Calculated properties

rVV10 gives C₅FeO₅ (space group No. 15) a m_e* of 4.64 m₀.
r²SCAN predicts that GaAlBAs2P (space group P1) (P1 order with 56% unlike pairs) (remark: doubtful) has a m_e* of 0.40 m₀.